crystal, case, method, remark, energy relative to the wurtzite phase [meV per formula unit]
"(Zn, Si) co-doped layered hexagonal Al₀.₆₇Sc₀.₃₃N with 2.08% Zn and 2.08% Si on the cation sites, layers held flat", "0 GPa, Al₃₀Sc₁₆SiZnN₄₈ quasirandom supercell, single configuration", HSE06 on r2SCAN+rVV10 geometries, not checked against measurements, 79.2
zinc-blende-type AlN alloyed with Y at a cation fraction of 16.7%, "0 GPa, Al₄₀Y₈N₄₈ quasirandom supercell, single configuration", HSE06 on r2SCAN+rVV10 geometries, not checked against measurements, 47.7
rock salt ZnO with Al on 4.17% of the cation sites and compensating vacancies on 2.08% of the cation sites, "stress-free, one quasi-random Zn45Al2O48 cell", DFT-r2SCAN, the same calculation in r2SCAN+rVV10 missed its lab check, 177.2
"(Li, P) co-doped layered hexagonal AlN with 8.33% Li and 8.33% P on the cation sites, layers held flat", "0 GPa, Al₄₀Li₄P₄N₄₈ quasirandom supercell, single configuration", HSE06 on r2SCAN+rVV10 geometries, not checked against measurements, 152.2
rock salt Al0.67Sc0.33N with C on 4.17% of the anion sites and O on 4.17% of the anion sites, "stress-free, one quasi-random Al32Sc16C2N44O2 cell", DFT-r2SCAN, the same calculation in r2SCAN+rVV10 missed its lab check, 161.9
layered hexagonal (held flat) ZnS with Cd on 41.7% of the cation sites, "stress-free, one quasi-random Zn28Cd20S48 cell", HSE06 on r2SCAN+rVV10 geometries, not checked against measurements, 279.2
"layered hexagonal (held flat) AlN with Mg on 12.5% of the cation sites and Hf on 12.5% of the cation sites, with the dopants filling whole columns along c", "Al₃₆Mg₆Hf₆N₄₈ periodic cell, no epitaxial constraint, relaxed lattice", DFT (LDA), not checked against measurements, 108.8
"(Mg, Sn) co-doped layered hexagonal AlN with 25% Mg and 25% Sn on the cation sites, layers held flat", "0 GPa, Al₂₄Mg₁₂Sn₁₂N₄₈ quasirandom supercell, single configuration", DFT (LDA), not checked against measurements, 180.4
"Sr/Zr co-doped zinc-blende AlN (12.5% Sr and 12.5% Zr, as fractions of cation sites)", "0 GPa, Al₃₆Sr₆Zr₆N₄₈ quasirandom supercell, single configuration", r2SCAN+rVV10, not checked against measurements, 75.8
"nonpolar layered hexagonal AlN in which the layers are held flat, calcium substitutes for 12.5% of the cations and 4.17% of the nitrogen sites are left empty to compensate", "0 GPa, Al₄₂Ca₆N₄₆ quasirandom supercell, single configuration", r2SCAN+rVV10, not checked against measurements, 182.8
"Be/Ti co-doped zinc-blende GaN (12.5% Be and 12.5% Ti, as fractions of cation sites)", "0 GPa, Ga₃₆Be₆Ti₆N₄₈ quasirandom supercell, single configuration", HSE06 on r2SCAN+rVV10 geometries, not checked against measurements, 2.2
"(Sr, Ti) co-doped layered hexagonal AlN with 8.33% Sr and 8.33% Ti on the cation sites, layers held flat", "0 GPa, Al₄₀Sr₄Ti₄N₄₈ quasirandom supercell, single configuration", HSE06 on r2SCAN+rVV10 geometries, not checked against measurements, 258.7
zinc-blende AlN doped with 18.8% Be on the cation sublattice and compensated by 6.25% vacancies on the N sublattice, "0 GPa, Al₃₉Be₉N₄₅ quasirandom supercell, single configuration", HSE06 on r2SCAN+rVV10 geometries, not checked against measurements, 110.2
"Ca/Nb co-doped zinc-blende GaN (25% Ca and 12.5% Nb, as fractions of cation sites)", "0 GPa, Ga₃₀Ca₁₂Nb₆N₄₈ quasirandom supercell, single configuration", DFT-r2SCAN, not checked against measurements, 38.8
"cubic rocksalt (B1) AlN with strontium and germanium substituting 4.17% and 4.17% of the cations, respectively", "0 GPa, Al₄₄Sr₂Ge₂N₄₈ quasirandom supercell, single configuration", HSE06 on r2SCAN+rVV10 geometries, the same calculation in r2SCAN+rVV10 missed its lab check, 414.6
"ZnO in the flat-layer P6_3/mmc-type hexagonal structure (planarity imposed), cation sites 2.08% occupied by Si and 2.08% vacant for charge neutrality", "0 GPa, Zn₄₆SiO₄₈ quasirandom supercell, single configuration", DFT-PBEsol, not checked against measurements, 110.5